* a-Ge₃₂Se₄₄S₂₄: r²SCAN+rVV10 (remark: a learned potential made the glass) harmonic heat capacity (500 K) 0.368 J/(g K), harmonic heat capacity (600 K) 0.371 J/(g K)
* a-(SiO₂)₀.₄₃₈(TiO₂)₀.₃₇₉(Nb₂O₅)₀.₁₈₃: r²SCAN+rVV10 (remark: a learned potential made the glass) harmonic heat capacity (500 K) 0.744 J/(g K), harmonic heat capacity (600 K) 0.780 J/(g K)
* a-Hf₀.₇Si₀.₃O₀.₈N₀.₈: r²SCAN+rVV10 (remark: a learned potential made the glass) harmonic heat capacity (100 K) 0.117 J/(g K), harmonic heat capacity (150 K) 0.174 J/(g K), harmonic heat capacity (200 K) 0.221 J/(g K), harmonic heat capacity (250 K) 0.258 J/(g K), harmonic heat capacity (300 K) 0.288 J/(g K), harmonic heat capacity (400 K) 0.328 J/(g K)
* a-(Ga₂O₃)₀.₄₅₁(In₂O₃)₀.₁₈₉(ZnO)₀.₃₆₁: r²SCAN+rVV10 (remark: a learned potential made the glass) harmonic heat capacity (500 K) 0.527 J/(g K), harmonic heat capacity (600 K) 0.544 J/(g K)
* a-(HfO₂)₀.₆₄(ZrO₂)₀.₂₄(MgO)₀.₁₂: r²SCAN+rVV10 (remark: a learned potential made the glass) harmonic heat capacity (100 K) 0.130 J/(g K), harmonic heat capacity (150 K) 0.198 J/(g K), harmonic heat capacity (200 K) 0.252 J/(g K), harmonic heat capacity (250 K) 0.292 J/(g K), harmonic heat capacity (300 K) 0.321 J/(g K), harmonic heat capacity (400 K) 0.359 J/(g K)
* amorphous Ge84Al16 oxide: r²SCAN+rVV10 (remark: a learned potential made the glass) harmonic heat capacity (100 K) 0.227 J/(g K), harmonic heat capacity (150 K) 0.330 J/(g K), harmonic heat capacity (200 K) 0.411 J/(g K), harmonic heat capacity (250 K) 0.476 J/(g K), harmonic heat capacity (300 K) 0.528 J/(g K), harmonic heat capacity (400 K) 0.601 J/(g K)
* amorphous C83Si10N7 at 3.096 g/cm³: r²SCAN+rVV10 (remark: a learned potential made the glass; the glass is under strong stress) harmonic heat capacity (500 K) 1.14 J/(g K), harmonic heat capacity (600 K) 1.29 J/(g K)
* a-(In₂O₃)₀.₆(ZnO)₀.₄: r²SCAN+rVV10 (remark: a learned potential made the glass) harmonic heat capacity (500 K) 0.436 J/(g K), harmonic heat capacity (600 K) 0.447 J/(g K)
* amorphous 50SiO₂-50Na₂O (mol%): r²SCAN+rVV10 (remark: a learned potential made the glass; the cells have voids) harmonic heat capacity (100 K) 0.417 J/(g K), harmonic heat capacity (150 K) 0.599 J/(g K), harmonic heat capacity (200 K) 0.727 J/(g K), harmonic heat capacity (250 K) 0.822 J/(g K), harmonic heat capacity (300 K) 0.895 J/(g K), harmonic heat capacity (400 K) 0.997 J/(g K)
* Fe₇₁Zr₇B₂₂ metallic glass: r²SCAN (remark: a learned potential made the glass) harmonic heat capacity (100 K) 0.223 J/(g K), harmonic heat capacity (150 K) 0.319 J/(g K), harmonic heat capacity (200 K) 0.378 J/(g K), harmonic heat capacity (250 K) 0.416 J/(g K), harmonic heat capacity (300 K) 0.441 J/(g K), harmonic heat capacity (400 K) 0.469 J/(g K)
* amorphous B60C40 at 1.830 g/cm³: r²SCAN+rVV10 (remark: a learned potential made the glass) harmonic heat capacity (500 K) 1.58 J/(g K), harmonic heat capacity (600 K) 1.73 J/(g K)
* a-Ge₄₀Sb₂₉Se₃₁: r²SCAN+rVV10 (remark: a learned potential made the glass) harmonic heat capacity (100 K) 0.202 J/(g K), harmonic heat capacity (150 K) 0.238 J/(g K), harmonic heat capacity (200 K) 0.255 J/(g K), harmonic heat capacity (250 K) 0.264 J/(g K), harmonic heat capacity (300 K) 0.269 J/(g K), harmonic heat capacity (400 K) 0.274 J/(g K)
* a-Ge₇Te₃₁Se₆₂: r²SCAN+rVV10 (remark: a learned potential made the glass) harmonic heat capacity (100 K) 0.202 J/(g K), harmonic heat capacity (150 K) 0.232 J/(g K), harmonic heat capacity (200 K) 0.245 J/(g K), harmonic heat capacity (250 K) 0.252 J/(g K), harmonic heat capacity (300 K) 0.256 J/(g K), harmonic heat capacity (400 K) 0.261 J/(g K)
* amorphous Hf36Ta29Al18Zr17 oxide: r²SCAN+rVV10 (remark: a learned potential made the glass) harmonic heat capacity (100 K) 0.130 J/(g K), harmonic heat capacity (150 K) 0.199 J/(g K), harmonic heat capacity (200 K) 0.254 J/(g K), harmonic heat capacity (250 K) 0.296 J/(g K), harmonic heat capacity (300 K) 0.328 J/(g K), harmonic heat capacity (400 K) 0.370 J/(g K)
* amorphous Al50Si34B16 oxide: r²SCAN+rVV10 (remark: a learned potential made the glass) harmonic heat capacity (500 K) 1.02 J/(g K), harmonic heat capacity (600 K) 1.09 J/(g K)
* amorphous Ga26S74: r²SCAN+rVV10 (remark: a learned potential made the glass) harmonic heat capacity (100 K) 0.307 J/(g K), harmonic heat capacity (150 K) 0.404 J/(g K), harmonic heat capacity (200 K) 0.465 J/(g K), harmonic heat capacity (250 K) 0.503 J/(g K), harmonic heat capacity (300 K) 0.527 J/(g K), harmonic heat capacity (400 K) 0.555 J/(g K)
* amorphous Si76Ba14Al10 oxynitride with 16% N: r²SCAN+rVV10 (remark: a learned potential made the glass) harmonic heat capacity (100 K) 0.223 J/(g K), harmonic heat capacity (150 K) 0.340 J/(g K), harmonic heat capacity (200 K) 0.440 J/(g K), harmonic heat capacity (250 K) 0.523 J/(g K), harmonic heat capacity (300 K) 0.594 J/(g K), harmonic heat capacity (400 K) 0.699 J/(g K)
* Co₇₉P₂₁ metallic glass: r²SCAN (remark: a learned potential made the glass) harmonic heat capacity (100 K) 0.237 J/(g K), harmonic heat capacity (150 K) 0.327 J/(g K), harmonic heat capacity (200 K) 0.377 J/(g K), harmonic heat capacity (250 K) 0.406 J/(g K), harmonic heat capacity (300 K) 0.423 J/(g K), harmonic heat capacity (400 K) 0.442 J/(g K)
* a-(Ga₂O₃)₀.₅₂₄(ZnO)₀.₂₈₆(In₂O₃)₀.₀₆₃(SnO₂)₀.₁₂₇: r²SCAN+rVV10 (remark: a learned potential made the glass) harmonic heat capacity (100 K) 0.199 J/(g K), harmonic heat capacity (150 K) 0.293 J/(g K), harmonic heat capacity (200 K) 0.366 J/(g K), harmonic heat capacity (250 K) 0.421 J/(g K), harmonic heat capacity (300 K) 0.463 J/(g K), harmonic heat capacity (400 K) 0.516 J/(g K)
* a-In₁₈Ge₂₈Se₅₄: r²SCAN+rVV10 (remark: a learned potential made the glass) harmonic heat capacity (500 K) 0.294 J/(g K), harmonic heat capacity (600 K) 0.295 J/(g K)
* Fe₇₂Cr₆Si₆B₁₆ metallic glass: r²SCAN (remark: a learned potential made the glass) harmonic heat capacity (500 K) 0.505 J/(g K), harmonic heat capacity (600 K) 0.513 J/(g K)
* amorphous Fe53B33Co14: r²SCAN (remark: a learned potential made the glass) harmonic heat capacity (100 K) 0.226 J/(g K), harmonic heat capacity (150 K) 0.335 J/(g K), harmonic heat capacity (200 K) 0.408 J/(g K), harmonic heat capacity (250 K) 0.457 J/(g K), harmonic heat capacity (300 K) 0.491 J/(g K), harmonic heat capacity (400 K) 0.532 J/(g K)
* amorphous Zr60Ta34Si6: r²SCAN (remark: a learned potential made the glass) harmonic heat capacity (100 K) 0.153 J/(g K), harmonic heat capacity (150 K) 0.180 J/(g K), harmonic heat capacity (200 K) 0.193 J/(g K), harmonic heat capacity (250 K) 0.199 J/(g K), harmonic heat capacity (300 K) 0.203 J/(g K), harmonic heat capacity (400 K) 0.206 J/(g K)
* a-(TiO₂)₀.₄₂(ZrO₂)₀.₃₃₁(Nb₂O₅)₀.₁₀₅(SiO₂)₀.₁₄₄: r²SCAN+rVV10 (remark: a learned potential made the glass) harmonic heat capacity (500 K) 0.668 J/(g K), harmonic heat capacity (600 K) 0.695 J/(g K)